Calculated properties

Calculations on PdRh (space group I4_1/amd, No. 141) with r2SCAN meta-GGA yield a lattice constant a of 3.856 Å, a c of 7.713 Å, a density of 12.13 g cm⁻³, a mean nearest-neighbor separation of 2.726 Å, a shortest bond length from Pd to its first coordination sphere of 2.726 Å and a longest Pd bond length in the first coordination shell of 2.727 Å. With DFT (PBEsol), we obtain for Al3As7Ga3In (space group R3m, No. 160) (-2.25% biaxial strain in the (0001) plane) a V/N of 22.7 A^3/atom. Calculations on CuPbF6 (space group P-3) with r2SCAN meta-GGA yield a theoretical Eg of 0.00 eV. Calculations on As4Ga3P2Sb3 (space group P3m1, No. 156) with DFT (PBEsol) yield a density of 4.890 g cm⁻³, a mean nearest-neighbor separation of 2.507 Å, a lattice constant a of 3.929 Å, a c of 23.78 Å and a Sb-site bond length averaged over the 4 nearest neighbours of 2.800 Å. Calculations on Ga8HfMn3 (space group P3m1, No. 156) with BLYP yield an average DOS within approximately ±0.4 eV of the Fermi level of 0.496 states/eV per atom, a spin polarisation of the electronic states near the Fermi level of -9.43 % and a max. atomic spin moment ms of 3.598 μB. With r2SCAN+rVV10, we obtain for Ge2La3Pd2 (space group Immm, No. 71) an average DOS within approximately ±0.2 eV of the Fermi level of 0.753 states/eV per atom. Calculations on GaBN2 (space group P-6m2) (at 1 GPa) with DSH yield a theoretical Eg^dir of 3.877 eV. Calculations on Ca2CdO6U (space group Fm-3m, No. 225) with HSE06 hybrid DFT yield a theoretical Eg^dir of 3.643 eV. With r2SCAN meta-GGA, we obtain for BMn3 (space group Pnma, No. 62) an average DOS within approximately ±0.4 eV of the Fermi level of 0.541 states/eV per atom, a spin polarisation of the electronic states near the Fermi level of -27.02 % and a max. atomic spin moment ms of 3.367 μB. Calculations on Mg2Ga2O5 (space group P63/mmc) with DFT (PBEsol) yield an electron effective mass of 0.26 m_e. Calculations on AgCu7 (space group P-6m2, No. 187) (+1.5% biaxial strain in the (10-10) plane) with GFN1-xTB (tight binding) yield a V/N of 14.8 A^3/atom. With PBEsol+DMFT, we obtain for Mn6S4SeTe (space group Cm) (+1% uniaxial strain along [001]) (remark: not the ground state) a largest lasting magnetic moment of any d shell in the paramagnetic regime of 4.826 μB and a max. d-shell μ_inst of 4.844 μB. With vdW-DF-C09, we obtain for AgF6Pt (space group R-3, No. 148) (at 4 GPa) (remark: doubtful: a missing or small moment may come from starting with too little spin, or none) an average DOS within approximately ±0.2 eV of the Fermi level of 0.901 states/eV per atom. Calculations on CoAuCuBi3 (space group P-3m1) (at 3 GPa) with r2SCAN meta-GGA yield an average DOS within approximately ±0.4 eV of the Fermi level of 0.573 states/eV per atom. With DFT (PBEsol), we obtain for Co3Fe3Pd2 (space group P4mm, No. 99) a density of 9.704 g cm⁻³, a mean nearest-neighbor separation of 2.449 Å, a lattice constant a of 2.774 Å, a c of 12.39 Å and a Pd-site bond distance averaged over the first neighbor shell of 2.731 Å. With rVV10, we obtain for C2H6N10S2 (space group P-1, No. 2) an E_form of 0.17 eV/atom. Calculations on Ag2GaPt2 (space group Immm, No. 71) with mBEEF (remark: doubtful: it includes the strain energy of another functional's geometry) yield an E_form of -0.25 eV/atom. With HSE06 hybrid DFT, we obtain for CdPb3Se4 (space group P4/mmm, No. 123) (-1% biaxial strain in the (100) plane) a theoretical Eg^dir of 0.701 eV. Calculations on AlAuHf2 (space group I4/mmm, No. 139) with PET-MAD-S 1.6 (machine-learned potential) yield a lowest ω_opt(Γ) (< 0 if imaginary) of 88.95 cm-1. Calculations on Cu2MgMnN (space group P4/mmm, No. 123) with MACE-MPA-0 (machine-learned potential) (remark: not the ground state; without LO-TO splitting) yield a top zone-centre optical mode of 540 cm-1. With vdW-DF2, we obtain for MgSSe4Zn4 (space group R3m, No. 160) (+1.5% biaxial strain in the (10-10) plane, other dimensions held) a theoretical Eg of 1.12 eV. Calculations on L1₂-ordered AgPt3 (+0.75% uniaxial strain along [111]) with WC (remark: doubtful) yield an average DOS within approximately ±0.2 eV of the Fermi level of 0.949 states/eV per atom. Calculations on SnMo2S8 (space group C2/m) with r2SCAN+rVV10 yield a Sn-site bond length averaged over the 6 nearest neighbours of 2.640 Å. With HISS, we obtain for TaCoSe5 (space group Cmcm) an average DOS within approximately ±0.4 eV of the Fermi level of 0.316 states/eV per atom.